First-principles data

## monoclinic ordered Ba1.5Ca0.5LaNbO6 [Pm, No. 6]
BLYP results
remark: doubtful: it includes the strain energy of another functional's geometry
energy of mixing from Ba2LaNbO6 and Ca2LaNbO6 in the C2/m structure: 22.05 meV/atom